Calculated properties

## Co2CrGe Heusler alloy, (110)-plane biaxial strain: -1.5%
MS2 results
density of states within about 0.2 eV of the Fermi energy: 0.377 states/eV per atom
⟨vF⟩: 3.498 10⁵ m/s
spin polarization P close to the Fermi level: 99.96 %
maximum site-projected spin moment: 2.009 μ_B
strain energy per atom: 8.106 meV per atom
mean in-plane normal stress in the tension-positive convention: -7.439 GPa

## MoRu3Si2 [P4/mmm]
HSE06 results
density of states within about 0.2 eV of the Fermi energy: 0.245 states/eV per atom

## Hf4PtPd [P4/mmm], +0.75% biaxial strain in the (001) plane
PBEsol results
density of states within about 0.2 eV of the Fermi energy: 0.516 states/eV per atom
strain energy per atom: 1.132 meV per atom
mean in-plane normal stress in the tension-positive convention: 1.492 GPa

## Ti2Ag3 [I4/mmm], at 10 GPa
LDA results
density of states within about 0.2 eV of the Fermi energy: 1.220 states/eV per atom
maximum site-projected spin moment: 0.000 μ_B